| compound | space group | system | functional | shortest S-Cu distance [Å] | displacement of S off the lattice site [Å] |
|---|---|---|---|---|---|
| Cu (copper) | No. 225 | substitutional Ni-S pair (both on Cu sites), cell with 108 lattice sites, actual separation 3.66 Å, nominal site separation 3.57 Å, 4 mutual host neighbours | r2SCAN meta-GGA | 2.54 | 0.04 |